First-principles data

With r2SCAN, we obtain for LaYRuPd in No. 216 a lattice constant a of 7.052 angstrom. With r2SCAN, we obtain for a substitutional In impurity at the Mg site (InMg) in Mg₂Sn₂P₃As in No. 5 (on 1 of 12 sublattice sites) a lattice constant a of 13.10 angstrom, a b of 5.939 angstrom, a unit-cell edge length c of 5.966 angstrom, an average nearest-neighbor distance at the 4-coordinate dopant site of 2.599 angstrom and a per-atom volume change ΔV/V0 of 0.930 %. With r2SCAN, we obtain for Zr5CdPb3 in P63/mcm a lattice constant a of 8.878 angstrom, a unit-cell edge length c of 5.999 angstrom, a D_calc of 9.652 g/cm3, an average nearest-neighbor distance of 2.966 angstrom and a mean nearest-neighbour (NN) distance of cadmium for a coordination number of 8 of 2.933 angstrom. Calculations on As substituting for P in TaRhP in Pnma (1 in 8) with r2SCAN yield a lattice constant a of 6.340 angstrom, a b of 3.734 angstrom, a unit-cell edge length c of 7.216 angstrom, an average nearest-neighbor distance at the 9-coordinate dopant site of 2.622 angstrom and a per-atom volume change ΔV/V0 of 1.229 %. With r2SCAN, we obtain for a substitutional Au impurity at the Pd site (AuPd) (site 3 of 4) in WPd₉Zn₂ in No. 123 (dopant: Au, 2.78%) a lattice constant a of 3.879 angstrom, a unit-cell edge length c of 11.74 angstrom, an average nearest-neighbor distance at the 12-coordinate dopant site of 2.790 angstrom and a per-atom volume change ΔV/V0 of 0.358 %. With r2SCAN, we obtain for As substituting for Ge in Hf3GeCN in P-3m1 (1 in 6) a lattice constant a of 3.266 angstrom, a unit-cell edge length c of 18.58 angstrom, an average nearest-neighbor distance at the 6-coordinate dopant site of 2.792 angstrom and a per-atom volume change ΔV/V0 of -0.042 %. With r2SCAN, we obtain for a substitutional Mo impurity at the Ta site (MoTa) in TaFeSi in No. 62 (on 1 of 8 sublattice sites) a lattice constant a of 6.129 angstrom, a b of 3.716 angstrom, a unit-cell edge length c of 6.887 angstrom, an average nearest-neighbor distance at the 16-coordinate dopant site of 2.866 angstrom and a per-atom volume change ΔV/V0 of -0.682 %. Calculations on a substitutional P impurity at the Ge site (PGe) (next to 1 Ge, 1 Si and 2 Sn) in ordered Sn₀.₄Si₀.₂Ge₀.₄ in No. 8 (dopant: P, 6.25%) with r2SCAN yield a lattice constant a of 21.97 angstrom, a b of 4.237 angstrom, a unit-cell edge length c of 5.962 angstrom, an average nearest-neighbor distance at the 4-coordinate dopant site of 2.509 angstrom and a per-atom volume change ΔV/V0 of -0.029 %.